cubic boric oxide in Ia-3, #206, (100) face by r²SCAN → IP 8.15 eV
GdIn7Se19S in P21, (20-1) surface by r2SCAN+rVV10 → IP 5.58 eV
monoclinic Cu2PbO2 in C2/c, #15, (11-2) face by r²SCAN → IP 4.41 eV
monoclinic CaFe3O13P3 in P21/m, #11, (100) face by r2SCAN+U → IP 7.45 eV
monoclinic ordered GeTe0.5Se0.5 in P2/m, #10, (001) face by r²SCAN → IP 4.50 eV
monoclinic diarsenic pentoxide in C2/c, #15, (110) face by r2SCAN+rVV10 → IP 9.48 eV
TbGeSe3 in P21/c, (100) surface by r2SCAN+D4 (remark: 4f levels left out) → IP 5.92 eV
tetragonal InHg2NaS4 in I-42m, #121, (001) face by r2SCAN+rVV10 → IP 6.33 eV
4H-gallium monoarsenide, (11-20) face by r²SCAN → IP 5.28 eV; vs measured: GaAs (phase not stated): ionisation energy = 5.47 eV (photothreshold)
rhombohedral MnZnTe2 in R3m, #160, (11-20) face by r2SCAN+rVV10 → IP 5.70 eV
tetragonal PbSr3Se4 in I4/mmm, #139, (100) face by r2SCAN+rVV10 → IP 4.40 eV
rhombohedral Sn2K2O3 in R-3m, #166, (0001) face by r²SCAN → IP 2.86 eV
orthorhombic ordered W0.5Mo0.5Se0.5S1.5 in Pnma, #62, (001) face by r²SCAN → IP 5.58 eV
orthorhombic ZnLi2Se2 in Pmm2, #25, (010) face by r2SCAN+rVV10 → IP 4.54 eV
orthorhombic CrGaSiO5 in Pnma, #62, (010) face by r²SCAN → IP 7.50 eV
tetragonal Sn2HfO4 in P42/mbc, #135, (110) face by r2SCAN+rVV10 → IP 4.71 eV
tetragonal VAcO4 in I41/amd, #141, (100) face by r²SCAN → IP 6.97 eV
KTl4In5Se10 in I4/mcm, (100) surface by r2SCAN+rVV10 → IP 5.84 eV
Sr3Lu2Si3O12 in Ia-3d, (110) surface by r2SCAN+rVV10 → IP 4.09 eV
tetragonal Zn3Mg4O7 in I4/mmm, #139, (110) face by r²SCAN → IP 4.75 eV
triclinic Ba7Sr6HgO28 in P-1, #2, (032) face by r²SCAN → IP 4.58 eV
monoclinic Ga2Si2O7 in C2/c, #15, (100) face by r²SCAN → IP 8.61 eV
rhombohedral ReHfCsN4 in R-3m, #166, (0001) face by r2SCAN+rVV10 → IP 3.55 eV
trigonal TlLiO2 in P-3m1, #164, (0001) face by r2SCAN+rVV10 → IP 7.81 eV